Task: estimate the DFT-PBEsol result for a neutral manganese-on-nickel antisite defect in sodium manganese nickel oxide Na₂MnNiO₄ (space group P2/m) (32-atom cell, chemical potentials of the pure elements) (remark: doubtful: two programs disagree under PBEsol).
Answer: defect formation enthalpy ΔH_f -1.96 eV

Q: What does DFT-HSE06 give for substitutional tungsten on the zirconium site in zirconium titanium nickel silicide ZrTi₂NiSi₄ (space group Pm) (1 out of 4) (remark: doubtful: the average over energy may be far from the value at the Fermi level itself, and can even change the other way)?
A: The mean density of states in a window of roughly ±0.4 eV centred on E_F is 0.384 states/eV per atom.

Q: What does DFT-PBEsol give for Cd₂Zn₃S₂Te₃(112̄0) surface (space group R3m) (4.2 Å thick layer)?
A: The E_vac − E_VBM is 5.61 eV.

Q: What does SCAN+rVV10 give for a neutral selenium-on-cadmium antisite defect (site 4 of 5) in Mg₂Cd₅Se₂Te₅ (space group Cm) (42-atom cell, chemical potentials of the pure elements) (remark: doubtful: it includes the strain energy of another functional's geometry)?
A: The defect formation enthalpy ΔH_f is 2.18 eV.